First-principles data

| Compound | System | Theory | Remark | ΔVL on adsorption with respect to the adsorbate-free substrate [eV] |
|---|---|---|---|---|
| clean (-111)-oriented monoclinic ZrO2 surface | intact adsorbed SiF4, surface coverage 0.75 nm⁻² | r²SCAN on r²SCAN+rVV10 geometries | at best metastable, as a reacted form is lower | 0.68 |
| hydroxylated m-HfO2(-111) with terminal and bridging OH coverages of 2.3 and 2.3 nm⁻² | adsorbed product of the step O-H* + VOCl3 → O-VOCl2* + HCl, surface coverage 0.76 nm⁻² | r²SCAN on r²SCAN+rVV10 geometries | the product may have lower forms | 0.59 |
| hydroxylated (0001) surface of α-Al2O3 with OH coverages of 5.1 nm⁻² (terminal) and 5.1 nm⁻² (bridging) | reacted HF (split into F (on Al) and H2O (with OH from the slab, with no bond to the surface)), surface coverage 0.73 nm⁻² | r²SCAN on r²SCAN+rVV10 geometries | other products may be lower | -0.06 |
| (101)-oriented α-cristobalite SiO2 with a single-silanol surface concentration of 4.9 × 10¹⁴ cm⁻² | adsorbed product of the step O-Zr(NEtMe)3* + NH3 → O-Zr(NH2)(NEtMe)2* + HNEtMe (earlier: Zr(NEtMe)4 binds at O-H and loses NEtMe as HNEtMe), surface coverage 0.61 nm⁻² | r²SCAN on r²SCAN+rVV10 geometries | the product may have lower forms | -0.49 |